Computed values

## SiCl₃I* on Si-terminated IrSi(011) (setting with b < a < c)
rev-vdW-DF2 results
d_min(I–Ir), adsorbate I to surface Ir: 2.95 angstrom
maximum Cl–Si bond distance in the adsorbate: 2.06 angstrom
intramolecular Si–I bond length of the adsorbed species: 2.49 angstrom

## gas-phase reaction SnCl3(OiPr) → SnCl2(OiPr) + Cl
a collision-limit estimate on CCSD(T)//PBE0-D3(BJ) results
remark: not checked against measurements
upper limit of log10 k∞ (k∞ in s⁻¹) at 200 °C: -21.4
upper limit of log10 k∞ (k∞ in s⁻¹) at 300 °C: -14.7
upper limit of log10 k∞ (k∞ in s⁻¹) at 400 °C: -10.0